the reaction Ti(NH2)Br3* + H* → Ti(NH2)Br2* + HBr* on N/Ti-terminated TiN(100) by harmonic transition-state theory on optB88-vdW//rev-vdW-DF2 (remark: the same calculation in rev-vdW-DF2 missed its lab check on barriers; freeing the products takes more than this barrier; only an estimate, as no saddle converged; a reactant or product has no intact minimum) => 200 °C forward rate constant per site at unit coverages, log10(k/s⁻¹) -8.7, 300 °C forward rate constant per site at unit coverages, log10(k/s⁻¹) -4.6, 400 °C forward rate constant per site at unit coverages, log10(k/s⁻¹) -1.7
Mo(NH3)F(ad) → Mo(NH2)F(ad) + H(ad) on β-Mo2N(001) (Mo/N-terminated) by harmonic transition-state theory on RPBE//rev-vdW-DF2 => 200 °C forward rate constant, log10(k/s⁻¹) 4.6, 300 °C forward rate constant, log10(k/s⁻¹) 5.8, 400 °C forward rate constant, log10(k/s⁻¹) 6.7, log₁₀(k_−1/s⁻¹), reverse step, per site with θ = 1 for each reacting adsorbate, T = 300 °C -1.9
In2O3 in the amorphous state, In atom (bonded to 6 O and 1 H; to 7 O without the defect; 2.03 Å from the defect) at interstitial H (charge -1; as H on metal; nearest metals In at 1.9 Å, In at 2.0 Å, In at 2.8 Å, In at 2.8 Å and In at 3.3 Å) by LAK on r2SCAN geometries (remark: such values missed their lab check, which had only other elements; a learned potential made the glass; usually not the lowest form at this charge) => C_Q(¹¹⁵In) -127 MHz
gas-phase dissociation SiMe3(NC4H8)⁺ → SiMe2(NC4H8) + CH3⁺, ligand: pyrrolidino by ωB97M-V//ωB97X-D3(BJ) (remark: not checked against measurements) => fragmentation energy at 0 K 6.43 eV
low-density a-InGaZnO4 (ρ = 4.75 g/cm³), O atom (neighbours Ga at 1.85 Å (which has 4 O), Zn at 1.91 Å (3 O), Ga at 1.92 Å (3 O); 3.1 Å from the defect) at an O vacancy (charge +1; the missing O was bonded to 1 Ga and 2 Zn; nearest metals Ga at 1.8 Å, Zn at 2.6 Å, Zn at 2.8 Å, In at 3.0 Å and Ga at 3.7 Å) by HSE06 on r2SCAN geometries (remark: not checked against measurements; a learned potential made the glass; this form is never the stable one in HSE06) => ¹⁷O isotropic hyperfine coupling constant -100 MHz, principal ¹⁷O HFCC (smallest in magnitude) -86.0 MHz, intermediate-magnitude principal value of the ¹⁷O hyperfine tensor -87.0 MHz, ¹⁷O hyperfine tensor eigenvalue of greatest magnitude -127 MHz
an extra Al atom in amorphous Ga2O3, charge +3, Fermi level at mid-gap, mean over cells' lowest sites by DD-PBE0 on r2SCAN geometries (remark: not checked against measurements; a learned potential made the glass) => solution energy relative to an isolated Al atom -10.63 eV
a-HfO2 with F coverage of 6.7 nm⁻², C atom (bonded to H and 2 C; one of 3 alike) of intact adsorbed pyridine, at a coverage of 0.84/nm² by HSE06 ΔSCF on r2SCAN+rVV10 geometries (remark: not checked against measurements; one small patch, and a learned potential made the glass; the surface is metastable, as it has a lower form) => core-level C 1s binding-energy shift (relative to C bonded to H and 2 C in gaseous pyridine, 1.39 and 1.39 Å from its heavy neighbours) 0.23 eV
gaseous [V(CF3)4]2 by ωB97M(2)//PBE0-D3(BJ) (remark: a ground state's spin is unsure) => open-shell broken-symmetry singlet energy relative to the triplet 0.1 kJ mol⁻¹
the aqueous cleavage of the Si-N bond of Si(NH2)3-N(CH3)SiH3 (a cluster model of SiCN) by HF, 3 further explicit waters, etchant at 1 mol/L, associative path by PBE0-D3(BJ)/SMD//B3LYP-D4 (remark: this method missed its lab check; probably overstates the barrier, as another protonated group would leave first; ωB97M-V's Si-N barriers are far below those from measured etch rates) => free energy of activation ΔG_act (25 °C, max. rise from reactants or any prior minimum) 43.3 kJ mol⁻¹, log10(k_Eyring/s⁻¹) per bond at 25 °C with 1 mol/L etchant 5.2
gas-phase dissociative ionization e⁻ + BMe(NMe2)2 → BMe(NMe2)⁺ + NMe2 + 2 e⁻ by PBE0-D3(BJ)//ωB97X-D3(BJ) (remark: not checked against measurements) => 0 K thermochemical threshold energy 10.19 eV
CNC(CH3)NCO(ads) → CH3C(N)NC(ads) + CO(ads) on Ir(111) by r2SCAN+rVV10//rev-vdW-DF2 (remark: not checked against measurements) => reaction energy with each species adsorbed separately -0.39 eV
low quartz (silicon(IV) oxide), copper–carbon defect pair (Cu_i–C_Si), ground-state structure at each charge state q by DD-r2SCAN (remark: not checked against measurements) => lowest of the three principal elastic dipole components, charge +1, Fermi level pinned to the VBM (positive = lattice dilation) -9.5 eV, intermediate principal component of the defect elastic dipole in charge state +1, Fermi energy at the valence-band maximum, positive for a defect that expands the host -6.5 eV, most positive principal value of the elastic dipole tensor for charge state +1, Fermi level pinned at the VBM (positive for an expansive defect) -1.4 eV
dimerized (100) face of Si0.5Ge0.5 (2×1 reconstruction, every dimer atom singly H-terminated), reaction Si-H* + SiHCl3 → Si-Cl* + SiH2Cl2, surface cell area 1.22 nm² by ωB97M-V//r2SCAN+rVV10 (remark: not checked against measurements; one random arrangement of the alloy) => adsorbed-product state energy with respect to the isolated reactants -0.31 eV, ΔE, separated reactants → separated products -0.01 eV, byproduct desorption energy, E_des 0.30 eV
amorphous Al2O3 with 7.2 OH per 100 Å² of surface, reaction O-H* + SiCl4 → O-SiCl3* + HCl, in-plane cell area 1.11 nm², pressure of the gas 10 Pa by transition-state theory on HSE06-D3(BJ)//r2SCAN+rVV10 (remark: r2SCAN+rVV10 missed its lab check on sticking probabilities; a higher saddle may lie on the way; includes a surface proton's move; one patch of a glass that a learned potential made; other bonds change too; the slab has a lower form) => Ea(from adsorbed state, 250 °C) in the Arrhenius rate law 0.18 eV, common logarithm of the forward reaction rate coefficient (per second, from the adsorbed state) at 250 °C 10.8
amorphous Ta2O5 with 4.7 OH per 100 Å² of surface, tetrakis(ethylmethylamido)hafnium adsorbed, surface cell area 1.27 nm² by transition-state theory on optB88-vdW//r2SCAN+rVV10 (remark: not checked against measurements; crowded by its periodic images; one patch of a glass that a learned potential made; the slab has a lower form) => molecular desorption activation energy from the local Arrhenius slope at 250 °C 2.07 eV, log10(k_des/s⁻¹) for molecular desorption at 150 °C -2.4, log10(k_des/s⁻¹) for molecular desorption at 250 °C 2.4, log10(k_des/s⁻¹) for molecular desorption at 350 °C 5.5, log10(k_des/s⁻¹) for molecular desorption at 450 °C 7.8
Si vacancy with added 4 H near the interface of nitrided SiO2 on 4H-SiC(11-20), d = 2.2 Å into 4H-SiC from interface 1 by DFT-HSE06 (remark: one site in one model; shallow levels aren't counted) => lowest-energy charge state throughout the 4H-SiC gap 0.00 e
gaseous B(NH2)⁺, doublet, cation of: amidoboron by ωB97X-D3(BJ) => Hirshfeld charge on B 0.67 e, Hirshfeld charge on the NH2 ligand 0.33 e, Hirshfeld spin density on B 0.96, Hirshfeld spin population on the NH2 ligand 0.04
gas-phase dissociation AcOMe⁺ → CH3CO + OCH3⁺ (rearranged), parent molecule: methyl acetate by ωB97M-V//ωB97X-D3(BJ) (remark: not checked against measurements) => fragmentation energy at 0 K 1.32 eV
amorphous In-Ga-Zn oxide (In:Ga:Zn = 1:3:2), O atom (neighbours Ga at 1.92 Å (which has 4 O), Zn at 2.00 Å (4 O), In at 2.17 Å (4 O), Zn at 2.19 Å (4 O); 3.05 Å from the defect) at an O vacancy (charge +1; the missing O was bonded to 2 In and 1 Ga; nearest metals In at 1.6 Å, In at 2.3 Å, Ga at 2.8 Å, Zn at 3.3 Å and Ga at 3.4 Å) by DFT-r2SCAN (remark: not checked against measurements; a learned potential made the glass; this form is never the stable one in HSE06) => ¹⁷O isotropic hyperfine coupling constant -36.6 MHz, principal ¹⁷O HFCC (smallest in magnitude) -30.0 MHz, intermediate-magnitude principal value of the ¹⁷O hyperfine tensor -30.2 MHz, ¹⁷O hyperfine tensor eigenvalue of greatest magnitude -49.6 MHz
reaction SiBr* → Br* + Si* on Si-terminated C49-TiSi2(021) (axes a < c < b) by harmonic transition-state theory on optB88-vdW//rev-vdW-DF2 (remark: the same calculation in rev-vdW-DF2 missed its lab check on barriers) => 200 °C forward rate constant, log10(k/s⁻¹) 6.3, 300 °C forward rate constant, log10(k/s⁻¹) 7.3, 400 °C forward rate constant, log10(k/s⁻¹) 8.1, log₁₀(k_−1/s⁻¹), reverse step, per site with θ = 1 for each reacting adsorbate, T = 300 °C 4.9
BH3(a) → BH2(a) + H(a) on the Ru(0001) surface with a preadsorbed chlorine density of 5.9 atoms/nm², supercell area of 1.02 nm² by harmonic transition-state theory on RPBE//rev-vdW-DF2 (remark: any barrier to entering the layer is left out) => base-10 logarithm of the reaction probability per incident gas molecule at 300 °C, if not blocked by the layer 0.0
SiH2I(ads) → SiHI(ads) + H(ads) on Si-terminated CoSi2(111) by optB88-vdW//rev-vdW-DF2 (remark: not checked against measurements) => reaction energy with each species adsorbed separately -0.21 eV
Al(CH3)Cl2 adsorbed on Al-terminated γ-TiAl(110) by rev-vdW-DF2 => nearest surface Ti distance from adsorbate Al 2.82 angstrom, shortest adsorbate-surface Al-Al bond length 2.91 angstrom, nearest surface Al distance from adsorbate Cl 2.34 angstrom, Al–C bond length in the adsorbate 1.97 angstrom, C–H bond length in the adsorbate 1.10 angstrom, Al–Cl bond length in the adsorbate 2.41 angstrom
Cu (copper) (space group Fm-3m, #225), copper vacancy at the edge dislocation with b = 1/2⟨110⟩, b = 1/2⟨110⟩, line direction ⟨112⟩, slip plane (111), defect spacing of 8.7 Å along the line by DFT-PBEsol => distance from the dislocation core center to the most stable site 4.8 angstrom, percentage excess in Voronoi volume at its preferred site in the pristine core -2.5 %
the gas-phase dissociative electron attachment e⁻ + Pd(CO) → Pd⁻ + CO by PBE0-D3(BJ)//ωB97X-D3(BJ) (remark: not checked against measurements) => 0 K thermochemical threshold energy 1.40 eV
Cl adsorbed on clean Pd(110), coverage 9.3 nm⁻², reaction 1/2 Cl2(g) → Cl(surface), 0.86 nm² supercell by r2SCAN+rVV10 (remark: this method missed its lab check; a rebuilt layer, which a real surface needn't reach; its electronic state is in doubt; r2SCAN+rVV10's magnetism here may be an artefact) => average reaction energy from zero to this coverage -1.74 eV, average reaction energy from 7.0 per nm² to this coverage -0.96 eV
monoclinic ZrO2 (space group P21/c), Mg on Zr's site, in its lowest form at each charge by DFT-HSE06 (remark: not checked against measurements) => trace of the relaxation volume tensor for q = -2, EF at the VBM 0.5 Å^3, relaxation volume in charge state -2 with the Fermi level at the conduction band minimum 1.7 Å^3, rate of change of the formation energy with equibiaxial tensile strain in (001), charge -2, Fermi level at the top of the valence band -75 meV/%, formation energy change per unit tensile strain under [100] uniaxial stress, q = -2, EF at the valence band maximum -74 meV/%
interstitial H near the interface of SiO2 on Si0.5Ge0.5(001) strained to Si, 8.4 Å deep in Si0.5Ge0.5 (interface 1), coordination 1 Ge + 1 Si in charge state +1, 1 Si in charge state -1 by DFT-HSE06 (remark: one site in one model; this method missed its lab check) => (+1/-1) charge transition level above the VBM of Si0.5Ge0.5 0.23 eV, depth of the (+1/-1) level below the Si0.5Ge0.5 conduction band minimum 0.50 eV, defect level (+1/-1) above EV of a-SiO2 4.20 eV, separation between the amorphous SiO2 conduction-band edge and the +1/-1 trap level, EC − Et 3.27 eV
clean Si(001)-2×1 with a single P atom immediately beneath the site, reaction SiH3CH3(g) → SiH2CH3* + H* (dissociative adsorption) at the two atoms of one dimer (bare Si and bare Si), 2.36 nm² supercell by transition-state theory on r2SCAN+rVV10 (remark: this method missed its lab check on barriers) => log10(rate/s⁻¹) per free site from the gas at 1 Torr, 400 °C 3.2, log10(rate/s⁻¹) per free site from the gas at 1 Torr, 600 °C 2.9, log10(rate/s⁻¹) per free site from the gas at 1 Torr, 800 °C 2.7, log10(rate/s⁻¹) per free site from the gas at 1 Torr, 1000 °C 2.6, log10(k/s⁻¹) from the adsorbed state at 400 °C 10.1, log10(k/s⁻¹) from the adsorbed state at 600 °C 10.6
P21/c phase of Hf0.5Zr0.5O2, εxx = εyy = 0% referred to the polar phase's (001) plane, this phase's own lowest-energy orientation, one SQS realization, Hf16Zr16O64 by r2SCAN+rVV10 => average effective coordination number of Hf 6.7, mean bond distance of Hf to its bonded neighbours 2.128 angstrom, average effective coordination number of Zr 6.7, mean bond distance of Zr to its bonded neighbours 2.139 angstrom, average effective coordination number of O 3.4, mean bond distance of O to its bonded neighbours 2.133 angstrom
gas-phase reaction Ge(NMe2)3 → Ge(NMe2)2 + NMe2 by a collision-limit estimate on CCSD(T)//PBE0-D3(BJ) (remark: not checked against measurements) => log₁₀ of the upper-bound high-pressure-limit rate coefficient in s⁻¹ at 200 °C 8.3, log₁₀ of the upper-bound high-pressure-limit rate coefficient in s⁻¹ at 300 °C 10.2, log₁₀ of the upper-bound high-pressure-limit rate coefficient in s⁻¹ at 400 °C 11.5
zinc-blende boron monophosphide, fluorine-for-phosphorus substitution, uncharged defect, fluorine relaxed away from the ideal site by HSE06 (partly with r2SCAN force constants) + T-matrix and Boltzmann transport (remark: the same calculation in r2SCAN missed its lab check; from a small supercell, whose images affect the defect strongly) => phonon thermal conductivity at room temperature and a defect density of 1 × 10¹⁷ cm⁻³ 529 W/mK, κ_lat(300 K) at a defect concentration of 1×10¹⁸ cm⁻³ 492 W/mK, lattice heat conductivity for 1 × 10¹⁹ defects per cubic centimeter at room temperature 347 W/mK, κph (T = 300 K, N_def = 1 × 10²⁰ cm⁻³) 142 W/mK, κph (T = 300 K, n_def = 1 × 10²¹ cm⁻³) 47.7 W/mK